Simulation summary

Q: What does HISS give for self-trapped holes (a peroxide at charge +2) in amorphous In-Ga-Zn oxide (In:Ga:Zn = 2:3:1) (remark: a learned potential made the glass; not checked against measurements, and a related check on crystals missed)?
A: The σ[ε(+2/0)] across sites at the VBM is 0.27 eV and the site-to-site spread (1σ) in the +2/0 transition level above E_v for sites at the top of the valence band is 0.21 eV.